DFT results

## TcAlGe in P4/nmm, tetragonal
r2SCAN results
ΔE_f: -0.4 eV atom⁻¹

## TlTe2 in P-3m1, trigonal
optB86b-vdW results
D_calc: 8.00 g/cc
decomposition energy (negative if stable): 171 meV atom⁻¹
N(E_F): 0.66 per eV per atom

## KCaCu2H6 in Fm-3m
r2SCAN results
calculated band gap: 0.0 eV

## orthorhombic WO2 in Pnma, orthorhombic
r2SCAN results
D_calc: 11.00 g/cc
decomposition energy (negative if stable): -5 meV atom⁻¹
cohesive energy per atom: 6.65 eV atom⁻¹
expt.: WO2 (P21/c): density = 10.8 g/cm³, cohesive energy = 6.71 eV per atom (heats of formation)